Simulation summary

According to HSE06 on r²SCAN geometries, a Zn atom (bonded to 4 O; 2.37 Å from the defect) at interstitial H (charge -1; as a hydroxyl; nearest metals Zn at 2.3 Å, Zn at 2.4 Å, Zn at 2.6 Å, Ga at 2.6 Å and Zn at 2.6 Å) in Ga-Zn-O in the amorphous phase (Ga:Zn at. ratio 1:5) (remark: such values missed their lab check; a learned potential made the glass; metals trap two of the electrons, and in HSE06 such forms are almost never as stable as charge +1; includes a lasting rearrangement of the glass) has a ⁶⁷Zn quadrupole coupling constant (C_Q) of 16.4 MHz.